r²SCAN+rVV10 predicts that a shorted thin-film capacitor of wurtzite-structured Al0.67Sc0.33N(0001) with Ti-terminated TiN(111) as top and bottom electrodes (8 cation planes thick, ordered alloy with zigzag chains of the rarer cation, rock-salt TiN strained to fit the film, abrupt single-domain model, polarized from bottom to top, with one added N atom in the layer of cation plane 3 from the bottom, one per 55 Å², neutral cell, planes counted from the interface that the polarization points away from) (remark: not checked against measurements; the electrode is strained by up to 5.6%) has a mean cation Bader charge in cation plane 1 of 2.16 e, a mean cation Bader charge in cation plane 2 of 2.23 e, a mean cation Bader charge in cation plane 3 of 2.23 e, a mean cation Bader charge in cation plane 4 of 2.23 e, a mean cation Bader charge in cation plane 5 of 2.23 e and a mean cation Bader charge in cation plane 6 of 2.23 e.
RPBE//rev-vdW-DF2 gives Ir(acac)3* → Ir(acac)2* + acac* on Zn-precovered Ir(111) (15.5 Zn/nm²) (1.61 nm² cell, acac: acetylacetonate) (remark: the reactant is unbound in this method, so this means little) an activation barrier from the adsorbed reactant of 3.52 eV.
HSE06 hybrid DFT predicts that Y_Al point defect close to the interface of amorphous Al2O3 on amorphous InGa3Zn2O8 (0.2 Å into the amorphous InGa3Zn2O8 from interface 1, at a site bonded to 5 O) (remark: one site in one model; shallow levels aren't counted) has a stable charge across the gap of amorphous InGa3Zn2O8 of 0.00 e.
r²SCAN on HSE06 geometries predicts that the (C_N + V_B) complex in c-BN (charge 0, spin 1, about C3v symmetry, nucleus: B with 4 N at 1.53 to 1.58 Å, 1.53 Å from the atom with the most spin, mean of 3 alike) has a net spin on the atom (in its Voronoi cell) of -0.008 electrons.
CCSD(T)//ωB97X-D3(BJ) predicts that the gas-phase dissociative electron attachment e⁻ + Ta(NtBu)Br → TaBr⁻ + NtBu (remark: not checked against measurements; a ground state's spin is unsure) has a thermochemical threshold energy at 0 K of 4.81 eV.
HSE06 hybrid DFT predicts that the (Hf_Si + V_N) complex in beta-Si3N4 (charge 0, spin 1/2, on the N site with 3 Si at a mean 1.73 Å, about Cs symmetry, nucleus: N with 3 Si at 1.72 to 1.75 Å, 3.52 Å from the atom with the most spin, mean of 2 alike) has an isotropic ¹⁴N hyperfine coupling a of 11.9 MHz, an axial ¹⁴N hyperfine coupling b (A∥ = a + 2b) of 2.17 MHz, a quadrupole coupling eQVzz/h of ¹⁴N of -2.24 MHz, a field-gradient asymmetry η of 0.11, a net spin on the atom (in its Voronoi cell) of 0.042 electrons and a net s spin on the atom (in its PAW sphere) of 0.004 electrons.
HISS gives In_Al point defect close to the interface of amorphous Al2O3 on amorphous In3GaZn2O8 (4.5 Å into the amorphous Al2O3 from interface 2, at a site bonded to 5 O) (remark: one site in one model; shallow levels aren't counted) a stable charge across the gap of amorphous In3GaZn2O8 of 0.00 e.
r2SCAN meta-GGA predicts that an O atom (bonded to 1 In and 2 Ga; 1.65 Å from the defect) at an O vacancy (charge +2; the missing O was bonded to 3 Ga; nearest metals Ga at 1.6 Å, Ga at 2.0 Å, Ga at 2.1 Å, In at 2.9 Å and Ga at 3.6 Å) in In-Ga-O in the amorphous phase (In:Ga at. ratio 1:5) (remark: not checked against measurements; a learned potential made the glass; without the cell's charged background, about 0.2 eV higher per unit of positive charge; with the core hole its sign may differ) has an initial-state O 1s binding-energy shift (relative to its element's mean in the defect-free film) of 0.08 eV and an initial-state O 1s binding-energy shift (relative to the same atom without the defect) of 0.70 eV.
harmonic transition-state theory on r²SCAN+rVV10//rev-vdW-DF2 predicts that the HCOOH* → HCO* + OH* step on p-cymene-precovered Ru(0001) (0.6 cymene nm⁻²) (1.59 nm² cell, cymene: p-cymene) (remark: the same calculation in rev-vdW-DF2 missed its lab check on clean surfaces' barriers) has a log10 of the forward rate constant in s⁻¹ (200 °C) of 9.8, a log10 of the forward rate constant in s⁻¹ (300 °C) of 10.2 and a log10 of the forward rate constant in s⁻¹ (400 °C) of 10.5.
r2SCAN meta-GGA predicts that a P_i center in orthorhombic TiSi2 (space group Fddd, no. 70) (another low site, P takes a site of Si and pushes that atom out, P next to 5 Ti and 6 Si, host Si displaced off the lattice sites, 0.00 Å from the nearest ideal Si site) has a Bader charge of P of -1.12 e and a Bader volume of P of 18.2 Å³.
optB86b-vdW on r²SCAN geometries predicts that palladium diffusing interstitially in hexagonal Hf (space group P63/mmc, no. 194) (remark: not checked against measurements) has a solution energy at the highest saddle (against bulk Pd) of 1.82 eV.
r²SCAN with a full core hole predicts that an O atom (neighbours Ga at 1.94 Å (which has 3 O), Zn at 2.01 Å (4 O), Ga at 2.03 Å (4 O), Ga at 2.05 Å (5 O); 2.3 Å from the defect) at an O vacancy (charge 0; the missing O was bonded to 3 Ga; nearest metals Ga at 1.5 Å, Ga at 1.6 Å, Ga at 2.1 Å, Ga at 3.6 Å and Ga at 3.7 Å) in Ga-Zn-O in the amorphous phase (Ga:Zn at. ratio 5:1) (1 eV broadening, energy scale calibrated to ZnO's measured peak) (remark: such values missed their lab check; a learned potential made the glass) has a peak energy of the O K-edge absorption (5th of 5 peaks) of 545.5 eV.
HISS gives a Si_i center in 3C-SiC (space group F-43m, no. 216) (net spin 1 μB at charge +3 and 2 μB at charge +2) (remark: the spin is unsure; depends on the cell's size; such values missed their lab check) an emission width at 0 K (electron capture at charge +3) of 0.26 eV and an emission width at 0 K (hole capture at charge +2) of 0.28 eV.
optB88-vdW on rev-vdW-DF2 geometries gives an ordered monolayer of the carboxylic acid C8H8O2 (R-COOH → RCOO* + H*, R = benzyl, H* on a surface anion) on bare GaN(10-10) (4.06 molecules per nm², 2 per cell) (remark: not checked against measurements) a reaction energy per molecule (from the uncoated surface and the gas, negative if favourable) of -3.79 eV.
r²SCAN ΔSCF on r²SCAN+rVV10 geometries gives a C atom (in C2H5Zn; bonded to 2 H, C and Zn) of reacted ZnEt2 (split into C2H5Zn (on Ta) and C2H5 (on Ta)) on bare Ta(110) (coverage 0.81 per nm²) (remark: not checked against measurements; other products may be lower; a charge-transfer final state, so the main line may lie higher) a core-level C 1s binding-energy shift (relative to C bonded to 2 H, C and Zn in gaseous ZnEt2, after adding the adsorbate-free surface's work function) of -1.50 eV and a final-state (screening) part of the C 1s shift (relative to C bonded to 2 H, C and Zn in gaseous ZnEt2, after adding the adsorbate-free surface's work function) of -2.12 eV.
r2SCAN meta-GGA gives Hf on La's site next to Si on La's site in hexagonal La2O3 (space group P-3m1) (charge +2) (remark: such values missed their lab check, which had only other elements) an initial-state La 3d binding-energy shift from the perfect crystal (one atom 3.2 Å from the defect's centre, the lower in value of 2 sorts there) of 0.47 eV, an initial-state La 3d binding-energy shift from the perfect crystal (one atom 3.2 Å from the defect's centre, the higher in value of 2 sorts there) of 0.53 eV and an initial-state La 3d binding-energy shift from the perfect crystal (mean over 2 atoms 5.0 Å from the defect's centre) of -0.04 eV.